Computed values

| formula | symmetry | case | functional | remark | result |
|---|---|---|---|---|---|
| single gas-phase pair of neutral Ti and Hf atoms | - | energies in the center-of-mass system, collision at zero impact parameter, lowest state found | scalar-relativistic ωB97M-V | not checked against measurements; lacks spin-orbit coupling, which matters here | distance of closest approach (at 1 eV) 1.810 Å; distance of closest approach (at 3 eV) 1.693 Å; distance of closest approach (at 10 eV) 1.510 Å; distance of closest approach (at 30 eV) 1.305 Å; distance of closest approach (at 100 eV) 1.055 Å |
| GaP | - | P monovacancy, charge -1, atom: Ga with 4 P at 2.34 to 2.38 Å, 4.6 Å from the defect | r²SCAN ΔSCF | such values missed their lab check, which had only other elements | core-level Ga 2p binding-energy shift (relative to the perfect crystal) -0.35 eV; initial-state part of the Ga 2p shift (relative to the perfect crystal) -0.33 eV; final-state (screening) part of the Ga 2p shift (relative to the perfect crystal) -0.02 eV |
| adsorbate-free Si(100) with buckled Si-Si dimers in a p(2×2) arrangement | - | C atom (in C4F6, which has no bond to the surface; bonded to F and 2 C; one of 2 alike) of reacted octafluorocyclobutane (split into C4F6 (with no bond to the surface) and 2 × F (on Si)), surface coverage 0.85 nm⁻² | r²SCAN ΔSCF on r²SCAN+rVV10 geometries | not checked against measurements; other products may be lower | initial-state part of the C 1s shift (relative to C bonded to 2 F and 2 C in gaseous C4F8) -1.90 eV |
| amorphous indium zinc oxide (In:Zn = 1:2 in atomic ratio) with interstitial hydrogen | - | structure 3, 156 atoms per cell, EF = EC, μ = ½E(H₂) | DD-PBE0 | a learned potential made the glass; not checked against measurements | formation energy at the most stable site (charge +1) -1.12 eV; formation energy at the most stable site (charge -1, counting only the hydride at -1) 0.44 eV |
| quartz (O₂Si) | P3₂21 | defect pair of Sn at the Si position and N at the O position, charge -1, atom: N with 1 Si at 1.64 Å and 1 Sn at 1.90 Å, part of the defect | PBEsol ΔSCF on r²SCAN geometries | such values missed their lab check | core-level N 1s binding-energy shift (relative to N on O's site at charge -1) 0.61 eV |
| bare (010) surface of NiSi (space group Pnma, b < a and b < c) | - | S atom (bonded to O and 2 Cl, and to Si of the surface) of intact adsorbed SOCl2, surface coverage 0.89 nm⁻² | RPBE ΔSCF on r²SCAN+rVV10 geometries | its lab check passed, but had no case like this; the thin slab distorts; the surface is metastable, as it has a lower form; at best metastable, as a reacted form is lower | core-level S 2p3/2 binding energy (from the Fermi level, calibrated to one measured line) 163.97 eV |
| Si₃Ge (P-4m2) doped with antimony to 2.5×10²⁰ cm⁻³ (0.694% of the silicon sites) | - | ordered alloy, periodic array of neutral dopants, site beside 2 Si and 2 Ge, at the undoped r2SCAN lattice, a competing form, moved to the site beside 4 Si, site symmetry -42m | r2SCAN | not checked against measurements | energy relative to the preferred form with site symmetry mm2 0.08 eV; mean nearest-neighbor distance of Sb 2.568 Å; displacement of Sb from the lattice site 0.00 Å |
| bare molybdenum(110) | - | reaction InMe3 → InMe2* + Me* (InMe3 = trimethylindium) at a full inhibitor layer of butanethiol (bound by BuSH → C4H9S* + ½ H2; 5.9 per nm²), less one molecule per cell,, 1.54 nm² surface unit cell | r²SCAN+rVV10 | not checked against measurements; the inhibitors move aside, over an unknown barrier; the top may be a constrained point on the way into the layer | transition-state energy (relative to the separated reactants) 0.28 eV |
| wurtzite ZnO with Be on 25% of the cation sites | - | (0001) film at +2% biaxial strain, one quasi-random Zn36Be12O48 cell | PBEsol | the same calculation in r2SCAN+rVV10 missed its lab check | optical permittivity perpendicular to c 4.35; optical permittivity along c 4.41 |
| amorphous Al₂O₃ with a surface OH density of 7.2 nm⁻² | - | F atom (in ClF; bonded to Cl) of reacted ClF3 (split into ClFO (with O from the slab, with no bond to the surface) and 2 × F (on Al)), surface coverage 0.90 nm⁻² | r²SCAN on r²SCAN+rVV10 geometries | one small patch, and a learned potential made the glass; the surface is metastable, as it has a lower form; other products may be lower | Bader charge of F (ground state) -0.43 e |
| originally adsorbate-free Ge(100) with buckled dimer rows in p(2×2) order, with 7.8 H nm⁻² added by adsorption | - | surface unit cell of 1.28 nm² | r²SCAN+rVV10 | a rebuilt layer, which a real surface needn't reach | mean Bader charge (added H bonded to 1 Ge) -0.31 e; mean H-Ge bond length (added H bonded to 1 Ge) 1.537 Å |
| bare anatase TiO2(101) | - | ordered monolayer of the amine C10H6F17N (R-NH2 → RNH2*, R = 1H,1H,2H,2H-perfluorodecyl), 3.45 molecules per nm², 2 per cell | r²SCAN+rVV10 on rev-vdW-DF2 geometries | this kind of calculation missed its lab check; such changes were mostly too negative | change in work function on coating (the step in the vacuum level, with no band bending) -0.99 eV |